First-principles data

When hexagonal WMo₂CrN₄ (No. 187) is calculated with HSE03+SOC, the calculated bandgap is 0.00 eV.
We ran HSE06 on the (100) surface of Pd7SnGe2 (I4/mmm) (8.0 Å film) and found that its calculated bandgap is 0.00 eV.
When the (001) surface of KBH4 (P42/nmc) (13.0 Å film) is calculated with HISS, the calculated bandgap is 7.51 eV.
We ran HSE06 on CaCoTeO5 (C2/c) and found that its calculated bandgap is 2.75 eV.
When tetragonal Mn₂FeB₂(101) (No. 127) (5.1 Å film) is calculated with HSE06, the calculated bandgap is 0.00 eV.
When tetragonal ordered AlP₀.₅Sb₀.₅(110) (No. 122) (10.3 Å film) is calculated with HSE12, the calculated bandgap is 1.52 eV.
When orthorhombic Nb₆Ag₃Hg (No. 38) is calculated with HSE06, the calculated bandgap is 0.00 eV.
We ran HISS on orthorhombic CuAsTe₃ (No. 36) and found that its calculated bandgap is 0.41 eV.
We ran HSE06 on the (010) surface of CuNi3Sn2Sb (Cm) (6.0 Å film) and found that its calculated bandgap is 0.00 eV.
When a (110) surface slab of PbO₂ (about 9 Å thick, with S for the outermost O) is calculated with optB88-vdW, the calculated bandgap is 0.60 eV.
We ran HSE06 on trigonal Ta₂NbWC₂ (No. 156) and found that its calculated bandgap is 0.00 eV.
When the (010) surface of SrCF (C2/m) (6.1 Å film) is calculated with HSEsol, the calculated bandgap is 4.39 eV.
We ran PBEsol on tetragonal LaZnGa₃ (No. 119) (remark: doubtful: it relaxed to a cell whose proportions differ from the given one's by over 8%) and found that its calculated bandgap is 0.00 eV.
We ran WC on the (100) surface of SrAu2Al2 (P4/nmm) (6.7 Å film) and found that its calculated bandgap is 0.00 eV.
We ran PBEsol on a (100) surface slab of Fr₂SnI₄ (about 9 Å thick (on the ordered crystal's own axes), with Cl for the outermost I) and found that its calculated bandgap is 1.31 eV.
We ran HSE06 on monoclinic ordered Sc₀.₅Ga₀.₅N(010) (No. 12) (7.7 Å film) (remark: doubtful: the cell's symmetry or starting geometry may have kept it from a lower structure) and found that its calculated bandgap is 1.35 eV.